First-principles data

1. gas-phase reaction SiH2I2 + CH3C(O)OH → SiHI2OC(CH3)(O) + H2: ωB97M-V//ωB97X-D3(BJ) 298 K reaction enthalpy -74.5 kJ mol⁻¹, reaction free energy ΔG at 100 °C and 1 bar -53.8 kJ mol⁻¹, reaction free energy ΔG at 200 °C and 1 bar -48.1 kJ mol⁻¹, reaction free energy ΔG at 300 °C and 1 bar -42.6 kJ mol⁻¹, reaction free energy ΔG at 400 °C and 1 bar -37.3 kJ mol⁻¹
2. IrCl3 + SiH2Cl2 → Ir(SiH2Cl)Cl4 (gas phase, oxidative addition): CCSD(T)//ωB97X-D3(BJ) (remark: the same calculation in ωB97M-V missed its lab check on transition metals' reaction enthalpies; a species has a lower, rearranged form; strong spin-orbit coupling is left out; an atom bridges the metal and another atom in the product) 298 K reaction enthalpy -19.6 kJ mol⁻¹
3. gas-phase reaction WH2Br3 + H2 → WH3Br2 + HBr: ωB97M-V//ωB97X-D3(BJ) (remark: this method missed its lab check on transition metals' reaction enthalpies; strong spin-orbit coupling is left out) 298 K reaction enthalpy 98.7 kJ mol⁻¹, reaction free energy ΔG at 100 °C and 1 bar 90.1 kJ mol⁻¹, reaction free energy ΔG at 200 °C and 1 bar 87.4 kJ mol⁻¹, reaction free energy ΔG at 300 °C and 1 bar 84.8 kJ mol⁻¹, reaction free energy ΔG at 400 °C and 1 bar 82.2 kJ mol⁻¹
4. gas-phase ligand exchange between Sc(C2H5)2Cl and Zn(C2H5)2 to form Sc(C2H5)3 and Zn(C2H5)Cl: ωB97M-V//ωB97X-D3(BJ) (remark: not checked against measurements) 298 K reaction enthalpy 77.8 kJ mol⁻¹, reaction free energy ΔG at 100 °C and 1 bar 77.9 kJ mol⁻¹, reaction free energy ΔG at 200 °C and 1 bar 77.4 kJ mol⁻¹, reaction free energy ΔG at 300 °C and 1 bar 76.8 kJ mol⁻¹, reaction free energy ΔG at 400 °C and 1 bar 76.0 kJ mol⁻¹
5. the gas-phase protolysis NbBr5 + H2O2 → Nb(OOH)Br4 + HBr: PW6B95-D3(BJ)//ωB97X-D3(BJ) (remark: the same calculation in ωB97M-V missed its lab check on transition metals' reaction enthalpies) 298 K reaction enthalpy -20.0 kJ mol⁻¹
6. RuCl4 + N2H4 → Ru(NH2)2Cl4 (gas phase, oxidative addition): PW6B95-D3(BJ)//ωB97X-D3(BJ) (remark: the same calculation in ωB97M-V missed its lab check on transition metals' reaction enthalpies; a ground state's spin is unsure; spin-contaminated; a species has a lower, rearranged form; the path may end in a higher isomer of the product) 298 K reaction enthalpy -10.5 kJ mol⁻¹
7. gas-phase abstraction Al(CH3CH(CH3)O)(CH3)2 + H → Al(CH3C(CH3)O)(CH3)2 + H2: PBE0-D3(BJ)//ωB97X-D3(BJ) 298 K reaction enthalpy -48.3 kJ mol⁻¹
8. the gas-phase ligand exchange HfH2I2 + BH3 → HfH3I + BH2I: PBE0-D3(BJ)//ωB97X-D3(BJ) (remark: not checked against measurements) 298 K reaction enthalpy 125.4 kJ mol⁻¹
9. the gas-phase addition MoO2Cl2 + HF → MoO(OH)Cl2F: CCSD(T)//ωB97X-D3(BJ) (remark: not checked against measurements) 298 K reaction enthalpy 13.9 kJ mol⁻¹
10. gas-phase ligand exchange between Ta(CH3)F4 and Al(CH3)3 to form Ta(CH3)2F3 and Al(CH3)2F: CCSD(T)//ωB97X-D3(BJ) (remark: not checked against measurements) 298 K reaction enthalpy -24.1 kJ mol⁻¹
11. gas-phase reaction Sn(CH3)2Cl2 + HCl → Sn(CH3)Cl3 + CH4: CCSD(T)//ωB97X-D3(BJ) 298 K reaction enthalpy -86.9 kJ mol⁻¹
12. the gas-phase oxidative addition Rh(C2H4)(acac) + GeH4 → RhH(C2H4)(GeH3)(acac), acac: acetylacetonate: PBE0-D3(BJ)//ωB97X-D3(BJ) (remark: the same calculation in ωB97M-V missed its lab check on transition metals' reaction enthalpies; the bond is only partly broken in the product) 298 K reaction enthalpy -147.3 kJ mol⁻¹
13. reaction MoBr4(g) + SiHCl3(g) → Mo(SiCl3)Br3(g) + HBr(g): ωB97M-V//ωB97X-D3(BJ) (remark: not checked against measurements) 298 K reaction enthalpy 75.4 kJ mol⁻¹, reaction free energy ΔG at 100 °C and 1 bar 82.1 kJ mol⁻¹, reaction free energy ΔG at 200 °C and 1 bar 84.6 kJ mol⁻¹, reaction free energy ΔG at 300 °C and 1 bar 87.1 kJ mol⁻¹, reaction free energy ΔG at 400 °C and 1 bar 89.6 kJ mol⁻¹
14. gas-phase ligand exchange TaCp(CO)4 + AlCl3 → TaCl(CO)4 + AlCpCl2: ωB97M-V//ωB97X-D3(BJ) (remark: not checked against measurements) 298 K reaction enthalpy 146.3 kJ mol⁻¹, reaction free energy ΔG at 100 °C and 1 bar 140.2 kJ mol⁻¹, reaction free energy ΔG at 200 °C and 1 bar 138.5 kJ mol⁻¹, reaction free energy ΔG at 300 °C and 1 bar 136.7 kJ mol⁻¹, reaction free energy ΔG at 400 °C and 1 bar 135.0 kJ mol⁻¹
15. gas-phase reaction SiCl3OH + H2O → SiCl2(OH)2 + HCl: ωB97M-V//ωB97X-D3(BJ) 298 K reaction enthalpy -21.9 kJ mol⁻¹, reaction free energy ΔG at 100 °C and 1 bar -20.9 kJ mol⁻¹, reaction free energy ΔG at 200 °C and 1 bar -20.6 kJ mol⁻¹, reaction free energy ΔG at 300 °C and 1 bar -20.5 kJ mol⁻¹, reaction free energy ΔG at 400 °C and 1 bar -20.5 kJ mol⁻¹
16. gas-phase ligand exchange between RuHF4 and SiH4 to form RuH2F3 and SiH3F: ωB97M-V//ωB97X-D3(BJ) (remark: not checked against measurements; a species has a lower, rearranged form; a species is a high-lying doublet, not what would really form) 298 K reaction enthalpy -38.3 kJ mol⁻¹, reaction free energy ΔG at 100 °C and 1 bar -46.8 kJ mol⁻¹, reaction free energy ΔG at 200 °C and 1 bar -48.9 kJ mol⁻¹, reaction free energy ΔG at 300 °C and 1 bar -51.0 kJ mol⁻¹, reaction free energy ΔG at 400 °C and 1 bar -52.9 kJ mol⁻¹
17. gas-phase ligand exchange between GaH(C2H5)2 and AlH3 to form GaH2(C2H5) and AlH2(C2H5): PW6B95-D3(BJ)//ωB97X-D3(BJ) (remark: not checked against measurements) 298 K reaction enthalpy -9.3 kJ mol⁻¹
18. the gas-phase ligand exchange MoHCp(CO)3 + SiH2Cl2 → MoCpCl(CO)3 + SiH3Cl: PW6B95-D3(BJ)//ωB97X-D3(BJ) (remark: not checked against measurements) 298 K reaction enthalpy 54.0 kJ mol⁻¹
19. gas-phase ligand exchange between SiHF3 and AlH3 to form SiH2F2 and AlH2F: CCSD(T)//ωB97X-D3(BJ) (remark: not checked against measurements) 298 K reaction enthalpy -29.0 kJ mol⁻¹
20. gas-phase ligand exchange between ReCl5 and SiH(CH3)3 to form ReHCl4 and SiCl(CH3)3: r2SCAN-D4//ωB97X-D3(BJ) (remark: not checked against measurements; strong spin-orbit coupling is left out) 298 K reaction enthalpy -46.5 kJ mol⁻¹
21. gas-phase ligand exchange between AlF3 and SnCl4 to form AlClF2 and SnCl3F: r2SCAN-D4//ωB97X-D3(BJ) (remark: not checked against measurements) 298 K reaction enthalpy 49.9 kJ mol⁻¹
22. gas-phase reaction Pt(OH)F5 + H2O → Pt(OH)2F4 + HF: PW6B95-D3(BJ)//ωB97X-D3(BJ) (remark: the same calculation in ωB97M-V missed its lab check on transition metals' reaction enthalpies; strong spin-orbit coupling is left out) 298 K reaction enthalpy -68.8 kJ mol⁻¹
23. gas-phase reaction W(CH3)6 + HCl → W(CH3)5Cl + CH4: PW6B95-D3(BJ)//ωB97X-D3(BJ) (remark: the same calculation in ωB97M-V missed its lab check on transition metals' reaction enthalpies) 298 K reaction enthalpy -161.4 kJ mol⁻¹
24. gas-phase protolysis Ru(MeCp)2 + HCOOH → Ru(HCOO)(MeCp) + MeCpH, MeCpH: 1-methylcyclopentadiene: PBE0-D3(BJ)//ωB97X-D3(BJ) (remark: the same calculation in ωB97M-V missed its lab check on transition metals' reaction enthalpies) 298 K reaction enthalpy 200.6 kJ mol⁻¹